First-principles data

According to HSE06, O vacancy near the amorphous HfO2/amorphous InGa3Zn2O8 interface (a-HfO2 side, 4.4 Å from interface 1, site with 3 Hf nearest neighbors) (remark: one site in one model) has a total spin magnetisation in charge state +1 of 1 μB, a d_min(Hf–Hf) across the vacancy, q = +1 of 3.19 Å and a maximum Hirshfeld spin moment on a single atom (Hf), charge state +1 of 0.26 μB.